Simulation summary

Within r2SCAN, an O self-interstitial (O(i)) in Ga5CuO8 (F-43m) is found to have a volume occupied by a single inserted O atom of 3.0 Å3 and a Δμ_tot of the cell upon incorporation of a single O atom of 0.94 μB.